Computed values

MnPd5In2 [Fmmm]
functional: r2SCAN
elastic constant (C44): 71.5 GPa
elastic constant (C55): 44.8 GPa
elastic constant (C66): 80.8 GPa

Au2PtIn [P4/mmm]
functional: r2SCAN
elastic constant (C11): 182 GPa
elastic constant (C12): 161 GPa
elastic constant (C13): 145 GPa
elastic constant (C33): 175 GPa
elastic constant (C44): 8.3 GPa
elastic constant (C66): 35.9 GPa

Sr2GaGeP [P2_1/m]
functional: r2SCAN+rVV10
elastic constant (C44): 25.2 GPa
elastic constant (C55): 17.0 GPa
elastic constant (C66): 24.0 GPa
elastic constant (C15): 4.7 GPa
elastic constant (C25): -0.9 GPa
elastic constant (C35): 3.6 GPa

Rb2PdI2Br4 [I4/mmm]
functional: r2SCAN+rVV10
elastic constant (C11): 26.1 GPa
elastic constant (C12): 23.4 GPa
elastic constant (C13): 3.9 GPa
elastic constant (C33): 58.9 GPa
elastic constant (C44): 2.1 GPa
elastic constant (C66): 21.3 GPa